Computed values

| crystal | system | theory | remark | result |
|---|---|---|---|---|
| reaction Ir(acac)(CO)2* → Ir(CH3C(O)CC(CH3)O)(CO)2* + H* on Ir(211) precovered with 5.5 H per nm² | 1.82 nm² cell, acac: acetylacetonate | harmonic transition-state theory on RPBE//rev-vdW-DF2 | an adsorbed state may be short-lived; the barrier may be far too high, as the path may not begin at the reactant's lowest pose; may be too fast, as any rise to the separated fragments isn't counted | log10 of the forward rate constant in s⁻¹ at 200 °C 8.3; log10 of the forward rate constant in s⁻¹ at 300 °C 9.2; log10 of the forward rate constant in s⁻¹ at 400 °C 9.9 |
| the reaction Al(N(CH3)2)3* → Al(N(CH3)2)2* + N(CH3)2* on Al-terminated RuAl(100) precovered with 1.9 chd per nm² | 1.61 nm² cell, chd: 1,3-cyclohexadiene | harmonic transition-state theory on RPBE//rev-vdW-DF2 | the layer rearranges into a higher form than its reference, and a lower one may exist; may be too fast, as any rise to the separated fragments isn't counted; the reactant is unbound in this method, so this means little | log10 of the forward rate constant in s⁻¹ at 200 °C 6.1; log10 of the forward rate constant in s⁻¹ at 300 °C 7.3; log10 of the forward rate constant in s⁻¹ at 400 °C 8.1 |
| the reaction CH3OH* → CH3O* + H* on Mo(110) precovered with 7.1 CO per nm² | 1.12 nm² cell | harmonic transition-state theory on rev-vdW-DF2 | this method missed its lab check on clean surfaces' barriers; the barrier may be too high, as the path starts above the reactants' lowest state | log10 of the forward rate constant in s⁻¹ at 200 °C 9.1; log10 of the forward rate constant in s⁻¹ at 300 °C 9.8; log10 of the forward rate constant in s⁻¹ at 400 °C 10.4; log10 of the backward rate constant in site⁻¹ s⁻¹ at 300 °C and unit coverages 0.2 |
| elementary step BH3* ⟶ BH2* + H* on a Ru(0001) surface precovered with hexafluoroacetylacetonate at 1.3 nm⁻² | 1.59 nm² cell, hfac: hexafluoroacetylacetonate | harmonic transition-state theory on optB88-vdW//rev-vdW-DF2 | the same calculation in rev-vdW-DF2 missed its lab check on clean surfaces' barriers | log10 of the forward rate constant in s⁻¹ at 200 °C 10.7; log10 of the forward rate constant in s⁻¹ at 300 °C 11.2; log10 of the forward rate constant in s⁻¹ at 400 °C 11.6; log10 of the backward rate constant in site⁻¹ s⁻¹ at 300 °C and unit coverages 11.7 |